DFT results

## Ga3Al2As4Sb (R3m), +2.4% biaxial strain in the (0001) plane, other dimensions held
LDA results
strain energy: 13.66 meV per atom
average of the two in-plane principal stresses (tension taken as positive): 3.693 GPa

## Cs2TiF6 (P-3m1), +2.4% uniaxial strain along [1-100], other dimensions held
PET-OMat-S+D3(BJ) (machine-learned potential) results
strain energy: 1.419 meV per atom
uniaxial tensile stress (negative in compression): 0.970 GPa

## O2 Zr1 (P4_2/nmc), uniaxial strain ε = +1.6% along [100]
PET-OMAD-S (machine-learned potential) results
strain energy: 2.066 meV per atom
uniaxial tensile stress (negative in compression): 3.773 GPa

## Cl6 La1 Y1 (P-6), +2% (0001) biaxial strain
PBE results
strain energy: 1.878 meV per atom
average of the two in-plane principal stresses (tension taken as positive): 0.548 GPa

## Nb2 O10 Ta1 V1 (P1), -1.5% (010) biaxial strain
PBE results
strain energy: 4.289 meV per atom
average of the two in-plane principal stresses (tension taken as positive): -3.149 GPa

## beta-Si3N4 (P63/m), +0.75% biaxial strain in the (11-20) plane
MACE-MPA-0 (machine-learned potential) results
strain energy: 1.729 meV per atom
average of the two in-plane principal stresses (tension taken as positive): 3.452 GPa

## ordered Hf0.5Zr0.5O2 (Pmmn), uniaxial strain ε = +0.8% along [100]
PBEsol results
strain energy: 0.477 meV per atom
uniaxial tensile stress (negative in compression): 1.916 GPa

## Mo1 Se1 Te1, sheet, in-plane uniaxial ε = +1.5%, ⊥ shortest lattice translation, other dimensions kept constant
Stillinger-Weber (force field) results
strain energy: 2.224 meV per atom
2D uniaxial stress σ (positive in tension): 1.375 N/m